Calculated properties

crystal	space group	system	functional	remark	result
Al2Cu4Ni	Cm	-	r2SCAN	-	density of electronic states g(E) within roughly 0.2 eV on either side of the Fermi level 0.315 states/eV per atom
Sn2NbS6	-	nanosheet	r2SCAN	-	electron work function 5.76 eV
Zr4C3P(11-20) surface	R-3m	d_slab = 5.1 Å	r2SCAN	-	density of electronic states g(E) within roughly 0.2 eV on either side of the Fermi level 0.440 states/eV per atom
NiPt2Ta(100) surface	Pmmn	d_slab = 4.4 Å	EAM (force field)	-	surface formation energy 2.03 J m⁻²
Co6GaAl5	Cmmm	-	r2SCAN-L	doubtful: the average over energy may be far from the value at the Fermi level itself, and can even change the other way	density of electronic states g(E) within roughly 0.4 eV on either side of the Fermi level 0.513 states/eV per atom
Mn2Pd6Ag	C2/m	(001) surface, 7.8 Å film	HSE03	not the ground state; doubtful: it includes the strain energy of another functional's geometry	surface formation energy 1.65 J m⁻²
SnZn2Rh4Si	P4/mmm	-	rev-vdW-DF2	-	density of electronic states g(E) within roughly 0.4 eV on either side of the Fermi level 0.329 states/eV per atom
BiIr2O6	P-31m	Bi_i^{0} center, 27-atom supercell	optPBE-vdW	not the ground state	density of electronic states g(E) within roughly 0.4 eV on either side of the Fermi level 0.595 states/eV per atom; spin polarisation of the electronic states near the Fermi level -9.53 %; total spin magnetic moment of the cell 2.588 μB; maximum local spin moment 0.429 μB
Al3GaP2As2	Amm2	-	PET-OMat-S (machine-learned potential)	-	Hill shear modulus 42.96 GPa; Hill Young's modulus EH 107.5 GPa; νH 0.252; Vickers hardness HV from an empirical formula 6.487 GPa; longitudinal wave velocity of the polycrystalline aggregate 6.177 km s⁻¹; shear sound speed (polycrystalline) 3.559 km s⁻¹
ZnRh2Sr3	R-3c	-	r2SCAN	doubtful: the average over energy may be far from the value at the Fermi level itself, and can even change the other way	density of electronic states g(E) within roughly 0.4 eV on either side of the Fermi level 0.435 states/eV per atom
Al5TaTi4(110) surface	P2/m	d_slab = 5.2 Å	optB88-vdW	-	density of electronic states g(E) within roughly 0.2 eV on either side of the Fermi level 1.358 states/eV per atom
IrTiGe(11-20) surface	P-6m2	d_slab = 4.2 Å	PBEsol+DMFT	-	largest long-lived d-shell local moment in the paramagnetic state 0.166 μB; largest unscreened (instantaneous) d-shell local moment 1.591 μB; quasi-particle mass in units of the bare band mass 1.115
Mo4W8V(0001) surface	R-3m	d_slab = 11.7 Å	PBEsol	-	surface formation energy 3.60 J m⁻²
orthorhombic NiGe	Pnma	(110) surface, 4.3 Å film	PBEsol	-	density of electronic states g(E) within roughly 0.2 eV on either side of the Fermi level 0.733 states/eV per atom
GaHfS	P4/nmm	Ga_S^{0} center, relative to the pure elements, supercell of 24 atoms	BEEF-vdW	doubtful: it includes the strain energy of another functional's geometry	defect formation enthalpy ΔHf 2.89 eV
Al2InSc2N5	Imm2	In_Sc^{0} center (site 2 of 2), relative to the pure elements, supercell of 50 atoms	HSE06	-	defect formation enthalpy ΔHf 5.15 eV